With rev-vdW-DF2, we obtain for Al(CH3CH(CH2)CH3)2Cl adsorbed on Al/Ir-terminated IrAl(110) (remark: this method missed its lab check; an adsorbate has partly split) an adsorption energy, with more negative values meaning stronger binding of -2.25 eV and a ΔE_form (ref. Al(s), CH4(g), HCl(g), H2(g)) of 1.76 eV.
With r²SCAN, we obtain for an O vacancy near the interface of amorphous HfO2 on amorphous InGaZn4O7 (0.1 Å into the amorphous InGaZn4O7 from interface 2) (remark: one site in one model; shallow levels aren't counted; a lower structure may be missing) a thermodynamically stable charge state for all Fermi levels in the gap of amorphous InGaZn4O7 of 2 e.
Calculations on the reaction CH3C(CH)OH* → CH3C(C)OH* + H* on Ir(211) with RPBE//rev-vdW-DF2 yield a barrier height from the adsorbed reactant to the transition state of 0.80 eV.
Calculations on an O vacancy near the interface of amorphous Al2O3 on amorphous InGaZn4O7 (3.8 Å into the amorphous InGaZn4O7 from interface 2, at a site bonded to 1 Ga + 1 In + 1 Zn) with r²SCAN (remark: one site in one model; a metastable level in HSE06; the glass itself may hold the carrier; the same calculation in HSE06 missed its lab check) yield a trap energy ET − EV for the +1/0 transition, with respect to the a-InGaZn4O7 valence band of 0.62 eV.
With scalar-relativistic r2SCAN, we obtain for a single gas-phase pair of neutral Cr and Hf atoms (lowest state found, E_int/Vnn, with Vnn the nuclear repulsion energy) (remark: not checked against measurements; lacks spin-orbit coupling, which matters here) a screening function at an interatomic distance of 1 Å of 0.00480, a screening function at an interatomic distance of 1.1 Å of 0.00312, a screening function at an interatomic distance of 1.2 Å of 0.00201, a screening function at an interatomic distance of 1.3 Å of 0.00126, a screening function at an interatomic distance of 1.4 Å of 0.000765 and a screening function at an interatomic distance of 1.5 Å of 0.000424.
With r2SCAN molecular dynamics, we obtain for the recoil ejection of W from the surface of pristine W(110) after an uptake of 14.2 H atoms nm⁻² (kick along the outward normal to the W atom, which has 10 W-W and 3 W-H bonds to the surface and lies 1.10 Å below the highest atom, 0.85 nm² cell at 0 K, one trajectory after a recoil of 11.39 eV) a W kinetic energy perpendicular to the surface at 170.9 fs of 0.96 eV, a W kinetic energy perpendicular to the surface at 227.29 fs of 0.59 eV and a W kinetic energy perpendicular to the surface at 296.69 fs of 0.43 eV.
Calculations on the vacancy-vacancy pair (VO–VMg) in cubic MgO [Fm-3m] (charge-state-specific ground-state geometry) with HSE06 (remark: not checked against measurements) yield an acceptor ionization energy (−1/0) of 3.80 eV, a pressure coefficient of the (0/-1) transition level relative to the valence band maximum of -4 meV/GPa and a shift per unit pressure of the (0/-1) trap depth measured from the conduction band edge, EC − ET of 68 meV/GPa.
With ωB97M-V//ωB97X-D3(BJ), we obtain for the gas-phase dissociation Co(SiH3)(CO)2⁺ (rearranged) → Co(SiH3)(CO)⁺ + CO (remark: not checked against measurements; spin-contaminated) a ΔE of dissociation at 0 K of 1.28 eV.
With r2SCAN + dilute-defect thermodynamics, we obtain for the Pd self-interstitial (Pd_i) in orthorhombic PdSi [Pnma] (most stable open-site configuration found, dumbbells excluded) (remark: not checked against measurements) an apparent defect formation energy at 300 °C, stoichiometric composition of 2.09 eV, an effective defect formation energy E_f,eff from the local Arrhenius slope of concentration at 300 °C, off-stoichiometric with 0.2 at.% excess Pd of 1.28 eV and an effective defect formation energy E_f,eff from the local Arrhenius slope of concentration at 300 °C, off-stoichiometric with 0.2 at.% excess Si of 2.83 eV.
With DD-r2SCAN, we obtain for a vacancy of O in rutile SnO2 [P42/mnm] (in its lowest form at each charge) (remark: not checked against measurements) a charge-state transition level (0/+1) referenced to the VBM of 3.10 eV, a pressure coefficient of the (+1/0) transition level relative to the valence band maximum of -8 meV/GPa and a shift per unit pressure of the (+1/0) trap depth measured from the conduction band edge, EC − ET of 62 meV/GPa.
Calculations on the gas-phase reaction TiEt3 → TiEt2 + Et with a collision-limit estimate on PBE0-D3(BJ) (remark: not checked against measurements) yield an upper bound on log10(k∞/s⁻¹) at 200 °C of -7.4, an upper bound on log10(k∞/s⁻¹) at 300 °C of -2.8 and an upper bound on log10(k∞/s⁻¹) at 400 °C of 0.4.
With DD-PBE0 on HSE06 geometries, we obtain for Si-site Mg (MgSi) in β-Si3N4 (charge 0, spin 1, about Cs symmetry, nucleus: N with 3 Si at 1.72 to 1.74 Å, 5.58 Å from the atom with the most spin, mean of 2 alike) an a_iso(¹⁴N) of 1.41 MHz, an axial part b of the ¹⁴N hyperfine interaction (A∥ = a_iso + 2b) of 0.92 MHz, a ¹⁴N nuclear quadrupole coupling constant of -2.18 MHz and a Voronoi spin population of the atom of 0.030 electrons.